Crystal & Symmetry & System & Method & Remark & Result \\
\hline
Au$_5$Ag & Cmmm & +1% uniaxial strain along [010] & PBEsol & - & lowest optical phonon at the zone centre (negative if imaginary) 64.78 cm⁻¹ \\
CS2 & R-3c & - & HSE06+D3(BJ) & - & calculated band gap 3.8 eV \\
HfWTi$_2$C$_4$ & R3m & - & r²SCAN & without LO-TO splitting & highest zone-center phonon 730 cm-1 \\
C15 NbCr2 & Fd-3m & - & PET-OMat-S (machine-learned potential) & - & lowest optical phonon at the zone centre (negative if imaginary) 189.9 cm⁻¹ \\
CsK3Pb4O6 & R3 & - & GW (G0W0@r2SCAN) & - & calculated band gap 2.8 eV \\
ordered SnS$_{0.2}$Se$_{0.6}$Te$_{0.2}$ & R3m & on the lattice of Ge5SSe3Te & r²SCAN & - & lowest optical phonon at the zone centre (negative if imaginary) 47.51 cm⁻¹ \\
Ti$_2$ZrVGe$_2$ & P$\bar{4}$m2 & - & LDA & doubtful: it includes the strain energy of another functional's geometry & energy of mixing from TiVGe and TiZrGe in the P4/nmm structure 33.48 meV/atom \\
ordered Cd$_{0.75}$Zn$_{0.25}$Se & R3m & - & mBEEF & - & volume 28 Å³/atom \\
Ba$_2$VO$_4$ & I4/mmm & +2% biaxial strain in the (100) plane & PBEsol+SOC & - & magnetic moment 0.1 μB/atom \\
Bi$_2$InSbSe$_6$ & Pm & - & r²SCAN & - & formation energy -0.4 eV/atom \\
Ti$_3$ReAu$_2$ & P4/mmm & - & HISS & - & density of states within about 0.2 eV of the Fermi level 0.348 states/eV per atom; spin polarisation near the Fermi level -6.54 %; largest spin moment on one atom 1.044 μB \\
RbCdIrBr4Cl2 & C2 & - & LAK & doubtful: it includes the strain energy of another functional's geometry & formation energy -1.2 eV/atom \\
ordered SnSSe$_{0.5}$Te$_{0.5}$ & P3m1 & +0.5% uniaxial strain along [1-100] & r2SCAN+D3(BJ) & - & lowest optical phonon at the zone centre (negative if imaginary) 23.03 cm⁻¹ \\
ordered Ba$_{0.25}$Ca$_{0.75}$Ge$_2$ & R32 & -4.5% uniaxial strain along [0001] & PET-MAD-S 1.6 (machine-learned potential) & - & lowest optical phonon at the zone centre (negative if imaginary) -56.69 cm⁻¹ \\
Lu3Pd6Ag2Au & C2/m & - & PBEsol & - & density of states within about 0.4 eV of the Fermi level 0.316 states/eV per atom; shear modulus (Hill average) 56.76 GPa; Young's modulus (Hill average) 150.8 GPa; highest zone-centre vibration of the computed cell 180.7 cm⁻¹; energy of mixing from LuPd2Ag and LuPd2Au in the P4/mmm structure -0.836 meV/atom; Poisson's ratio (Hill average) 0.329 \\
B$_2$NP & I$\bar{4}$2d & at 6 GPa & HSE06 & - & calculated smallest direct gap 3.433 eV \\